Crystal & System & Method & Remark & Result \\
\hline
surface reaction cyclo[CCHCHCHCHCH](ads) → cyclo[CCCHCHCHCH](ads) + H(ads) on Rh(100) & - & harmonic transition-state theory on rev-vdW-DF2 & this method missed its lab check on barriers & log10 of the forward rate constant in s⁻¹ at 200 °C 9.1; log10 of the forward rate constant in s⁻¹ at 300 °C 9.9; log10 of the forward rate constant in s⁻¹ at 400 °C 10.4; log10 of the reverse reaction rate per site in s⁻¹ at unit coverages and 300 °C 8.1 \\
Pt(CH3)2(CO)2* + O* → Pt(CH3)2(CO)* + CO2* on Pt(111) & - & harmonic transition-state theory on RPBE//rev-vdW-DF2 & - & base-10 logarithm of the per-site forward rate constant in s⁻¹ at 200 °C and unit coverages 1.2; base-10 logarithm of the per-site forward rate constant in s⁻¹ at 300 °C and unit coverages 3.3; base-10 logarithm of the per-site forward rate constant in s⁻¹ at 400 °C and unit coverages 4.7; log10 of the reverse reaction rate per site in s⁻¹ at unit coverages and 300 °C -8.3 \\
the reaction Co(PF3)3* → Co(PF3)2* + PF3* on Co(0001) & - & harmonic transition-state theory on rev-vdW-DF2 & this method missed its lab check on barriers; a bond is so stretched that an adsorbate may be little more than its pieces; a ligand is bound by another atom than usual & log10 of the forward rate constant in s⁻¹ at 200 °C 8.6; log10 of the forward rate constant in s⁻¹ at 300 °C 9.3; log10 of the forward rate constant in s⁻¹ at 400 °C 9.7; log10 of the reverse reaction rate per site in s⁻¹ at unit coverages and 300 °C 7.7 \\
O loss from adsorbed MoOBr to give MoBr* and O* on β-Mo2N(001) with Mo/N termination & - & harmonic transition-state theory on rev-vdW-DF2 & this method missed its lab check on barriers & log10 of the forward rate constant in s⁻¹ at 200 °C -5.9; log10 of the forward rate constant in s⁻¹ at 300 °C -2.6; log10 of the forward rate constant in s⁻¹ at 400 °C -0.2; log10 of the reverse reaction rate per site in s⁻¹ at unit coverages and 300 °C 7.9 \\
Ir(CH2CHCH2)(CO)3* dissociation into Ir(CH2CHCH2)(CO)2* and CO* on Ir(211) with 7.7 preadsorbed NH per nm² & supercell area of 1.82 nm² & harmonic transition-state theory on rev-vdW-DF2 & this method missed its lab check on clean surfaces' barriers; an adsorbed state may be short-lived; it may split as it lands; may be too fast, as any rise to the separated fragments isn't counted & log10 of the forward rate constant in s⁻¹ at 200 °C 12.6; log10 of the forward rate constant in s⁻¹ at 300 °C 12.7; log10 of the forward rate constant in s⁻¹ at 400 °C 12.7 \\
dissociation of adsorbed SiClCH3 into adsorbed CH3 and SiCl on the Si-terminated Mo5Si3(110) surface & - & harmonic transition-state theory on optB88-vdW//rev-vdW-DF2 & the same calculation in rev-vdW-DF2 missed its lab check on barriers & log10 of the forward rate constant in s⁻¹ at 200 °C -4.3; log10 of the forward rate constant in s⁻¹ at 300 °C -1.3; log10 of the forward rate constant in s⁻¹ at 400 °C 0.8; log10 of the reverse reaction rate per site in s⁻¹ at unit coverages and 300 °C 2.3 \\
the reaction (CH3)2NNH2* → CH3N(CH2)NH2* + H* on Mo(110) precovered with 8.0 Cl per nm² & 1.12 nm² cell & harmonic transition-state theory on RPBE//rev-vdW-DF2 & the layer rearranges into a higher form than its reference, and a lower one may exist; the barrier may be too high, as the path starts above the reactants' lowest state; may be too fast, as any rise to the separated fragments isn't counted; the reactant is unbound in this method, so this means little & log10 of the forward rate constant in s⁻¹ at 200 °C -4.6; log10 of the forward rate constant in s⁻¹ at 300 °C -1.8; log10 of the forward rate constant in s⁻¹ at 400 °C 0.2 \\
HCN* → CN* + H* on the Al-terminated NiAl(100) surface & - & harmonic transition-state theory on RPBE//rev-vdW-DF2 & - & log10 of the forward rate constant in s⁻¹ at 200 °C 2.5; log10 of the forward rate constant in s⁻¹ at 300 °C 4.5; log10 of the forward rate constant in s⁻¹ at 400 °C 5.9; log10 of the reverse reaction rate per site in s⁻¹ at unit coverages and 300 °C 5.8; log10 of the reaction probability per incident gas molecule at 300 °C 0.0 \\
the reaction Si3H8* → SiH3SiH2SiH2* + H* on Si-terminated CoSi2(111) precovered with 3.4 (EtCp) per nm² & 1.49 nm² cell & harmonic transition-state theory on RPBE//rev-vdW-DF2 & the layer has a lower arrangement that the search missed; the barrier may be too high, as the path starts above the reactants' lowest state; the reactant is unbound in this method, so this means little & log10 of the forward rate constant in s⁻¹ at 200 °C -14.9; log10 of the forward rate constant in s⁻¹ at 300 °C -10.4; log10 of the forward rate constant in s⁻¹ at 400 °C -7.2 \\
reaction ScCp3* → Sc(cyclo[CCHCHCHCH])Cp2* + H* on Al/Sc-terminated Al3Sc(111) precovered with 6.9 H per nm² & supercell area of 2.03 nm² & harmonic transition-state theory on RPBE//rev-vdW-DF2 & the surface itself rearranges; the search may have missed a lower arrangement of the layer; only an estimate, as no saddle converged; may be too fast, as any rise to the separated fragments isn't counted & log10 of the forward rate constant in s⁻¹ at 200 °C 2.1; log10 of the forward rate constant in s⁻¹ at 300 °C 3.9; log10 of the forward rate constant in s⁻¹ at 400 °C 5.2 \\
HCHO* → CH2* + O* on the N-terminated ε-TaN(10-11) surface & - & harmonic transition-state theory on r2SCAN+rVV10//rev-vdW-DF2 & the same calculation in rev-vdW-DF2 missed its lab check on barriers & log10 of the forward rate constant in s⁻¹ at 200 °C 4.4; log10 of the forward rate constant in s⁻¹ at 300 °C 5.9; log10 of the forward rate constant in s⁻¹ at 400 °C 7.0; log10 of the reverse reaction rate per site in s⁻¹ at unit coverages and 300 °C -8.0; log10 of the reaction probability per incident gas molecule at 300 °C 0.0 \\
cleavage of NiCl2* into NiCl* + Cl* on a δ-Ni2Si(100) slab (cell axes b < a < c) terminated by Ni and pre-covered by 5.7 I per nm² & supercell area of 1.05 nm² & harmonic transition-state theory on optB88-vdW//rev-vdW-DF2 & the same calculation in rev-vdW-DF2 missed its lab check on clean surfaces' barriers; it may split as it lands; the barrier may be too low, as DFT didn't follow the whole path & log10 of the forward rate constant in s⁻¹ at 200 °C 3.5; log10 of the forward rate constant in s⁻¹ at 300 °C 5.0; log10 of the forward rate constant in s⁻¹ at 400 °C 6.1 \\
reaction TiCpCl3* + Si* → TiCpCl2* + SiCl* on Si/Ti-terminated Ti5Si3(0001) & - & harmonic transition-state theory on RPBE//rev-vdW-DF2 & the program warned about an electronic state & base-10 logarithm of the per-site forward rate constant in s⁻¹ at 200 °C and unit coverages -5.7; base-10 logarithm of the per-site forward rate constant in s⁻¹ at 300 °C and unit coverages -2.6; base-10 logarithm of the per-site forward rate constant in s⁻¹ at 400 °C and unit coverages -0.4 \\
the reaction COOH* → CO2* + H* on Al/Cu-terminated θ-CuAl2(101) & - & harmonic transition-state theory on RPBE//rev-vdW-DF2 & - & log10 of the forward rate constant in s⁻¹ at 200 °C 4.7; log10 of the forward rate constant in s⁻¹ at 300 °C 6.1; log10 of the forward rate constant in s⁻¹ at 400 °C 7.2; log10 of the reverse reaction rate per site in s⁻¹ at unit coverages and 300 °C 4.6 \\
the reaction Al(N(CH3)3)* → Al* + N(CH3)3* on Al/Cu-terminated η2-CuAl(001) (axes b < c < a) & - & harmonic transition-state theory on optB88-vdW//rev-vdW-DF2 & the same calculation in rev-vdW-DF2 missed its lab check on barriers & log10 of the forward rate constant in s⁻¹ at 200 °C 6.2; log10 of the forward rate constant in s⁻¹ at 300 °C 7.5; log10 of the forward rate constant in s⁻¹ at 400 °C 8.4; log10 of the reverse reaction rate per site in s⁻¹ at unit coverages and 300 °C 6.5 \\
reaction Ti(CH3NCH2)(N(CH3)2)2(Cp)* → Ti(N(CH3)2)2(Cp)* + CH3NCH2* on Si/Ti-terminated C54-TiSi2(131) (axes a < b < c) & - & harmonic transition-state theory on r2SCAN+rVV10//rev-vdW-DF2 & the same calculation in rev-vdW-DF2 missed its lab check on barriers; a bond is so stretched that an adsorbate may be little more than its pieces; the barrier may be too low, as DFT didn't follow the whole path; an earlier saddle may be higher & log10 of the forward rate constant in s⁻¹ at 200 °C 8.7; log10 of the forward rate constant in s⁻¹ at 300 °C 9.4; log10 of the forward rate constant in s⁻¹ at 400 °C 9.8 \\
reaction HfH(cyclo[CCHCHCHCH])Cl* → HfHCl* + cyclo[CCHCHCHCH]* on Hf/N-terminated HfN(100) & - & harmonic transition-state theory on rev-vdW-DF2 & this method missed its lab check on barriers; DFT didn't follow the whole path & log10 of the forward rate constant in s⁻¹ at 200 °C -9.0; log10 of the forward rate constant in s⁻¹ at 300 °C -5.2; log10 of the forward rate constant in s⁻¹ at 400 °C -2.5; log10 of the reverse reaction rate per site in s⁻¹ at unit coverages and 300 °C 7.7 \\
elementary step TiI4(ads) + Al(ads) → TiI3(ads) + AlI(ads) on Al-terminated Al3Ti(110) at a precoverage of 17.1 Al nm⁻² & supercell area of 1.4 nm² & harmonic transition-state theory on r2SCAN+rVV10//rev-vdW-DF2 & the same calculation in rev-vdW-DF2 missed its lab check on clean surfaces' barriers; an adsorbed state may be short-lived; it may split as it lands; the surface itself rearranges; the layer rearranges into a higher form than its reference, and a lower one may exist; only an estimate, as no saddle converged; may be too fast, as any rise to the separated fragments isn't counted & base-10 logarithm of the per-site forward rate constant in s⁻¹ at 200 °C and unit coverages 11.0; base-10 logarithm of the per-site forward rate constant in s⁻¹ at 300 °C and unit coverages 11.3; base-10 logarithm of the per-site forward rate constant in s⁻¹ at 400 °C and unit coverages 11.4 \\
surface reaction RuF5* → RuF4* + F* on CsCl-type RuSi (110), Ru/Si-terminated, carrying 6.2 Cl per nm² beforehand & supercell area of 0.97 nm² & harmonic transition-state theory on optB88-vdW//rev-vdW-DF2 & the same calculation in rev-vdW-DF2 missed its lab check on clean surfaces' barriers; the surface itself rearranges; an adsorbed state may be short-lived; the saddle has no imaginary mode on a rigid slab; the search may have missed a lower arrangement of the layer; may be too fast, as any rise to the separated fragments isn't counted & log10 of the forward rate constant in s⁻¹ at 200 °C 12.2; log10 of the forward rate constant in s⁻¹ at 300 °C 12.2; log10 of the forward rate constant in s⁻¹ at 400 °C 12.3 \\
*CH3CH(CH3)OH → *CH3CH(CH3)O + *H on CH3*-precovered Ru(0001), 5.9 CH3* nm⁻² & supercell area of 1.02 nm² & harmonic transition-state theory on RPBE//rev-vdW-DF2 & may be too fast, as any rise to the separated fragments isn't counted; the reactant is unbound in this method, so this means little & log10 of the forward rate constant in s⁻¹ at 200 °C 7.1; log10 of the forward rate constant in s⁻¹ at 300 °C 8.0; log10 of the forward rate constant in s⁻¹ at 400 °C 8.7 \\
reaction Ni(Cp)* → Ni* + (Cp)* on Ni/Si-terminated NiSi(111) precovered with 10.4 O per nm² & supercell area of 1.16 nm² & harmonic transition-state theory on optB88-vdW//rev-vdW-DF2 & the same calculation in rev-vdW-DF2 missed its lab check on clean surfaces' barriers; the surface itself rearranges; the layer rearranges into a lower form than its reference; an adsorbed state may be short-lived; the layer has a lower arrangement that the search missed; the saddle has no imaginary mode on a rigid slab; counts from the reactant's rearranged layer; the top may be too high, as its layer is in a higher form than the reactant's; the search may have missed a lower arrangement of the layer; may include a further rebuilding of the surface & log10 of the forward rate constant in s⁻¹ at 200 °C 12.4; log10 of the forward rate constant in s⁻¹ at 300 °C 12.4; log10 of the forward rate constant in s⁻¹ at 400 °C 12.4 \\
reaction HiPr-amd* → iPr-amd* + H* on Al-terminated Ni2Al3(10-11) & HiPr-amd: N,N'-diisopropylacetamidine, iPr-amd: N,N'-diisopropylacetamidinate & harmonic transition-state theory on optB88-vdW//rev-vdW-DF2 & the same calculation in rev-vdW-DF2 missed its lab check on barriers & log10 of the forward rate constant in s⁻¹ at 200 °C 5.1; log10 of the forward rate constant in s⁻¹ at 300 °C 6.6; log10 of the forward rate constant in s⁻¹ at 400 °C 7.7; log10 of the reverse reaction rate per site in s⁻¹ at unit coverages and 300 °C -1.9; log10 of the reaction probability per incident gas molecule at 300 °C 0.0 \\
surface reaction Si2Cl6(a) → 2 SiCl3(a) on Si-terminated NbSi2 (10-12) precovered with 13.7 Si per square nanometre & supercell area of 1.53 nm² & harmonic transition-state theory on optB88-vdW//rev-vdW-DF2 & the same calculation in rev-vdW-DF2 missed its lab check on clean surfaces' barriers; the layer has a lower arrangement that the search missed; DFT didn't follow the whole path; may be too fast, as any rise to the separated fragments isn't counted & log10 of the forward rate constant in s⁻¹ at 200 °C 6.5; log10 of the forward rate constant in s⁻¹ at 300 °C 7.5; log10 of the forward rate constant in s⁻¹ at 400 °C 8.3; log10 of the reaction probability per incident gas molecule at 300 °C -2.9 \\
reaction HfCp2Cl* → HfCpCl* + (Cp)* on Si-terminated HfSi(210) (axes b < c < a) & - & harmonic transition-state theory on rev-vdW-DF2 & this method missed its lab check on barriers & log10 of the forward rate constant in s⁻¹ at 200 °C 9.1; log10 of the forward rate constant in s⁻¹ at 300 °C 9.8; log10 of the forward rate constant in s⁻¹ at 400 °C 10.3; log10 of the reverse reaction rate per site in s⁻¹ at unit coverages and 300 °C 5.7 \\